First-principles data

MoO2Cl2 adsorbed on a full inhibitor layer of aniline (bound by aniline → C6H6N* + H*; 4.5 per nm²), less one molecule per cell, on pristine C54-TiSi₂(001) (lateral cell area: 1.57 nm²) was studied in rev-vdW-DF2//r2SCAN+rVV10 (remark: not checked against measurements; a ligand has nearly transferred in the adsorbed state; includes a rearrangement of the surface; the slab has a lower form), where its energy change on adsorption of the intact molecule (negative if bound) equals -2.29 eV.

Bis(cyclopentadienyl)ruthenium adsorbed on W(110) + (2×1)-O(3-fold hollow) at θ = 1/2 (lateral cell area: 1.13 nm²) was studied in rev-vdW-DF2//r2SCAN+rVV10 (remark: not checked against measurements), where its energy change on adsorption of the intact molecule (negative if bound) equals -0.62 eV.